MACE-MPA-0 (machine-learned potential) gives a (010)-oriented Ti4Ni2P3 surface [Amm2] (film thickness 16.1 Å) an E_surf of 2.0 J m⁻².

GGA-PBEsol gives a (010)-oriented TaVGe surface [Pnma] (film thickness 5.1 Å) an E_surf of 2.9 J m⁻².

EAM (force field) predicts that a (001)-oriented Ti5Mo surface [P-1] (film thickness 6.6 Å) has an E_surf of 1.3 J m⁻².

HSE06 predicts that a (100)-oriented Sn2HgBi2 surface [P-1] (film thickness 8.8 Å) (remark: doubtful: it includes the strain energy of another functional's geometry) has an E_surf of 0.3 J m⁻².

r²SCAN gives the (001) surface of LiScSi2O6 [C2/c] (5.0 Å film) an E_surf of 1.5 J m⁻².

GGA-PBEsol gives a (010)-oriented ScIn2N3 surface [Immm] (film thickness 7.0 Å) an E_surf of 1.0 J m⁻².

LDA predicts that the (11-20) surface of MgYAlGe2 [P3m1] (8.5 Å film) (remark: doubtful: it includes the strain energy of another functional's geometry) has an E_surf of 1.1 J m⁻².

HSE06 gives a (110)-oriented Ba2AuCu surface [Amm2] (film thickness 9.7 Å) (remark: doubtful: it includes the strain energy of another functional's geometry) an E_surf of 0.4 J m⁻².

SevenNet-l3i5 (machine-learned potential) predicts that a (11-20)-oriented Sc2SeS surface [P63/mmc] (film thickness 5.5 Å) has an E_surf of 0.8 J m⁻².

r²SCAN+rVV10 predicts that a (100)-oriented V-phase Sc2AlSi2 surface (film thickness 9.8 Å) (remark: doubtful: it includes the strain energy of another functional's geometry) has an E_surf of 1.7 J m⁻².

vdW-DF3-opt2 gives a (001)-oriented BaRh4Sn6 surface [I-42m] (film thickness 14.4 Å) (remark: doubtful: it includes the strain energy of another functional's geometry) an E_surf of 1.1 J m⁻².

LDA gives a (100)-oriented GaB2As2Sb surface [Imm2] (film thickness 3.5 Å) (remark: doubtful: it includes the strain energy of another functional's geometry) an E_surf of 0.8 J m⁻².